Simulation summary

We ran PBEsol on an As dopant on a S site (As_S) (8-fold site) in NpS2 [P4/nmm] (site fraction 1/16) and found that its substitution energy is 0.09 eV.
When Mg substituting for Ni in NiRhF6 [R-3] (1 in 4) is calculated with HSEsol (remark: doubtful), the calculated widest gap near the Fermi level is 1.840 eV.